crystal; space group; case; theory; result; experiment
tetragonal cobalt distannide; No. 140; -; LDA; electronic DOS in a window of about ±0.4 eV centered on the Fermi energy 0.527 states/eV per atom; -
Sr8Co3Ru; Pm-3m; on the lattice of Sr8RuIr3; r2SCAN; "electronic DOS in a window of about ±0.4 eV centered on the Fermi energy 1.047 states/eV per atom; DOS spin polarization near E_F -55.55 %; maximum site-projected spin moment 1.812 μB"; -
IrNiCu4; P4/mmm; -; PBEsol; electronic DOS in a window of about ±0.4 eV centered on the Fermi energy 0.838 states/eV per atom; -
Co2NbV; P4/mmm; -; SOGGA; "electronic DOS in a window of about ±0.4 eV centered on the Fermi energy 1.159 states/eV per atom; mixing energy relative to CoV and CoNb in the P4/mmm structure 20.63 meV atom⁻¹"; -
tetragonal Y4Ti4Sn3Ge; No. 107; -; r2SCAN; "electronic DOS in a window of about ±0.4 eV centered on the Fermi energy 0.592 states/eV per atom; DOS spin polarization near E_F -7.65 %; maximum site-projected spin moment 0.874 μB"; -
orthorhombic LaCo2Ga5; No. 71; -; WC; electronic DOS in a window of about ±0.4 eV centered on the Fermi energy 0.562 states/eV per atom; -
cubic rhodium; No. 225; -; r2SCAN; "electronic DOS in a window of about ±0.4 eV centered on the Fermi energy 1.357 states/eV per atom; G_VRH 168.1 GPa; Hill-averaged Young's modulus 421.0 GPa; C11 455.1 GPa; C12 197.5 GPa; C44 200.9 GPa"; shear modulus = 149 GPa, Young's modulus = 386 GPa (293 K, 99% purity), C11 = 413 GPa (single crystal), C12 = 194 GPa (fcc, 300 K), C44 = 184 GPa (single crystal)
monoclinic Pt4Pd4MgCd; No. 12; -; optPBE-vdW; electronic DOS in a window of about ±0.4 eV centered on the Fermi energy 1.073 states/eV per atom; -
trigonal TiMo3Si2C6; No. 156; +1.5% [0001] uniaxial strain, lateral dimensions fixed; LDA; electronic DOS in a window of about ±0.4 eV centered on the Fermi energy 0.440 states/eV per atom; -
tetragonal TaNbPd; No. 129; -; PBEsol; electronic DOS in a window of about ±0.4 eV centered on the Fermi energy 0.757 states/eV per atom; -
monoclinic MgZr2N; No. 12; -; OFR2; electronic DOS in a window of about ±0.4 eV centered on the Fermi energy 0.577 states/eV per atom; -
tetragonal VPt; No. 123; -; PBEsol; electronic DOS in a window of about ±0.4 eV centered on the Fermi energy 0.817 states/eV per atom; -
trigonal SnHg5Se5Te; No. 156; -; TPSS; electronic DOS in a window of about ±0.4 eV centered on the Fermi energy 0.334 states/eV per atom; -
TaNbW8Mo2; Cm; -; r2SCAN; "electronic DOS in a window of about ±0.4 eV centered on the Fermi energy 0.406 states/eV per atom; max. Γ phonon freq. (computed cell) 265.7 cm^-1; mixing energy relative to NbW4Mo and TaW4Mo in the Amm2 structure -0.103 meV atom⁻¹"; -
tetragonal Rh3AgGa2; No. 123; -; optB86b-vdW; electronic DOS in a window of about ±0.4 eV centered on the Fermi energy 0.499 states/eV per atom; -
orthorhombic Sr2Ru4SiGe3; No. 38; -; vdW-DF2; "electronic DOS in a window of about ±0.4 eV centered on the Fermi energy 0.521 states/eV per atom; mixing energy relative to SrRu2Ge2 and SrRu2Si2 in the I4/mmm structure -3.328 meV atom⁻¹"; -
In2BiSb3Te2; P1; -; HSE06; electronic DOS in a window of about ±0.4 eV centered on the Fermi energy 0.255 states/eV per atom; -
orthorhombic Ti2Ni3Pd3; No. 21; -; r2SCAN; "electronic DOS in a window of about ±0.4 eV centered on the Fermi energy 0.866 states/eV per atom; max. Γ phonon freq. (computed cell) 262.2 cm^-1; mixing energy relative to TiPd3 and TiNi3 in the I4/mmm structure 51.02 meV atom⁻¹"; -
rhombohedral TaIrPtAl; No. 160; at the lattice parameters of TaIrCoAl; N12; electronic DOS in a window of about ±0.4 eV centered on the Fermi energy 0.750 states/eV per atom; -
orthorhombic LaPtAs; No. 63; -; PBEsol; electronic DOS in a window of about ±0.4 eV centered on the Fermi energy 0.387 states/eV per atom; -
orthorhombic Ti2CuZn; No. 65; -; HSE06; "electronic DOS in a window of about ±0.4 eV centered on the Fermi energy 0.466 states/eV per atom; DOS spin polarization near E_F -0.28 %; max. Γ phonon freq. (computed cell) 252.8 cm^-1; maximum site-projected spin moment 0.822 μB"; -
orthorhombic Ta3W6NbNi2; No. 71; -; LDA (VWN); electronic DOS in a window of about ±0.4 eV centered on the Fermi energy 0.839 states/eV per atom; -
tetragonal MgRhN; No. 123; -; HSEsol; "electronic DOS in a window of about ±0.4 eV centered on the Fermi energy 0.385 states/eV per atom; max. Γ phonon freq. (computed cell) 816.7 cm^-1"; -
CaNi4O8; R-3m; -; PBEsol+SOC; "electronic DOS in a window of about ±0.4 eV centered on the Fermi energy 0.574 states/eV per atom; maximum site-projected spin moment 1.303 μB; largest absolute orbital contribution to an atom's magnetic moment 0.099 μB"; -